DFT results

With hybrid DFT (HSE06), we obtain for a thin (100)-oriented layer of GeLa$_{3}$N (about 10 Å thick (on the ordered crystal's own axes), with Gd for the outermost La) a calculated VBM–CBM gap of 0.00 eV. Calculations on Sr4CaCdAl14 (I-42m) with DFT (r2SCAN) yield an average DOS within approximately ±0.4 eV of the Fermi level of 0.311 states/eV per atom and an enthalpy of mixing ΔH$_{mix}$ from the P-4m2 end members Sr$_{2}$CaAl$_{7}$ and Sr$_{2}$CdAl$_{7}$ of 12.07 meV/atom. Calculations on the Pb$_{Al}$ defect in Al$_{2}$Ir$_{3}$Mn (P4/mmm) (1 in 8) with DFT (LDA) yield an average DOS within approximately ±0.4 eV of the Fermi level of 0.442 states/eV per atom, a near-E$_{F}$ spin polarization of 1.62 %, a total spin magnetic moment of the cell of 0.102 Bohr magnetons and a largest atomic spin magnetic moment of 3.493 Bohr magnetons. Calculations on Pd$_{6}$Si$_{4}$Sr (P-6m2) with BEEF-vdW yield an average DOS within approximately ±0.4 eV of the Fermi level of 0.388 states/eV per atom. Calculations on the (311) face of L12 NbRh$_{3}$ (3.5 Å film) with DFT (PBEsol) yield a calculated VBM–CBM gap of 0.00 eV. Calculations on BaSrMg2Bi4 (I4mm) with mBEEF yield a calculated gap between the highest occupied and lowest unoccupied levels of 0.000 eV. With HISS, we obtain for AgCuGeSe3 (Cc) a calculated VBM–CBM gap of 0.81 eV. Calculations on the neutral Pt$_{Hf}$ defect (next to 1 S and 5 Se) in a sheet of Hf$_{2}$Pt$_{3}$S$_{7}$Se$_{3}$ (30-atom cell) with hybrid DFT (HSE06) (remark: doubtful) yield an E$_{vac}$ − E$_{VBM}$ of 6.18 eV. Calculations on ordered Mg$_{0.4}$Cd$_{0.2}$Zn$_{0.4}$Se (I-4m2) with hybrid DFT (HSE06) yield a calculated widest band gap in the vicinity of the Fermi level of 2.447 eV and a calculated gap between the highest occupied and lowest unoccupied levels of 2.447 eV. With hybrid DFT (HSE06), we obtain for a neutral Ga-on-La antisite in La4AgGa (P4/mcc) (24-atom cell, from the pure elements) (remark: doubtful: it includes the strain energy of another functional's geometry) an E$_{f}$ of -0.38 eV. Calculations on TaNbAsP (Cm) with PET-OMAD-S (machine-learned potential) yield a volume per atom of 16.3 A^3/atom. With DFT (PBEsol), we obtain for the Mn$_{Ir}$ defect in Ir$_{2}$La$_{5}$O$_{12}$ (C2/m) (1 in 4) (remark: doubtful: the cells may be in different spin or electronic states, so their differences needn't come from the stated change) a ΔE$_{sub}$ of -2.94 eV.